Cs8Ag3AuBi4 (space group C2/m, monoclinic) / DFT-r2SCAN / average distance d_avg from Au to the 2 nearest atoms 2.760 Å / average distance d_avg from Ag to the 2 nearest atoms 2.772 Å
Ca2Ag3AuGe2S4Se4 (space group P2, monoclinic) / DFT-HSE06 / average distance d_avg from Au to the 2 nearest atoms 2.329 Å / average distance d_avg from Ag to the 2 nearest atoms 2.501 Å